formula	symmetry	case	theory	remark	result
4H-SiC	P63mc	Ti on C's site, 4H polytype, hexagonal (h) C site, charge +1, 1 unpaired electron, Ti relaxed off the site, like an interstitial beside a vacancy, no free-carrier scattering, averaged over directions	PBEsol (partly with r2SCAN force constants) + T-matrix and Boltzmann transport	the same calculation in r2SCAN missed its lab check on dopants that give free carriers; the defect's scattering is probably a little low; leaves out scattering by the defect's spin or reorientation; rough, as it's largely extrapolated to long waves; from a small supercell, whose images affect the defect strongly	κL at 300 K with 1 × 10²¹ defects/cm³ 57.7 W/(m K)
monoclinic gallium(III) oxide	-	substitutional Ni on the Ga site (NiGa), octahedral Ga site, charge +1, no free-carrier scattering, 1e20 defects/cm³, axes b < c < a	r2SCAN + T-matrix and Boltzmann transport	this method missed its lab check on dopants that give free carriers; the defect's scattering is probably a little low; the change in the bonds probably reaches beyond the atoms calculated	κL along a at 300 K 13.6 W/(m K); phonon thermal conductivity in the b direction at 300 K 21.6 W/(m K); phonon thermal conductivity normal to the (001) plane at 300 K 17.4 W/(m K)
indium gallium zinc oxide	#160	substitutional Co on the In site (CoIn), ordered model, charge +1, 1 unpaired electron, no free-carrier scattering, 1e20 defects/cm³, averaged over directions	r2SCAN + T-matrix and Boltzmann transport	this method missed its lab check on dopants that give free carriers; the defect's scattering is probably a little low; leaves out scattering by the defect's spin or reorientation; the change in the bonds probably reaches beyond the atoms calculated; the real, disordered material conducts heat much less well	κph at 300 K for a 20 nm phonon-boundary scattering length 5.19 W/(m K); κph at 300 K for a 100 nm phonon-boundary scattering length 9.02 W/(m K); κph at 300 K for a 1000 nm phonon-boundary scattering length 15.1 W/(m K)